crystal	functional	remark	result
reaction MoCp(NO)* → Mo(NO)* + (Cp)* on Mo(321)	harmonic transition-state theory on RPBE//rev-vdW-DF2	DFT didn't follow the whole path	log10 of the forward rate constant in s⁻¹ (200 °C) 10.0; log10 of the forward rate constant in s⁻¹ (300 °C) 10.7; log10 of the forward rate constant in s⁻¹ (400 °C) 11.2
the reaction PH2* → PH* + H* on Ru(0001)	harmonic transition-state theory on rev-vdW-DF2	this method missed its lab check on barriers; the saddle is mainly another motion than the bond's breaking	log10 of the forward rate constant in s⁻¹ (200 °C) 9.2; log10 of the forward rate constant in s⁻¹ (300 °C) 9.8; log10 of the forward rate constant in s⁻¹ (400 °C) 10.2; log10 of the backward rate constant in s⁻¹ (300 °C, per site at unit coverages) 4.6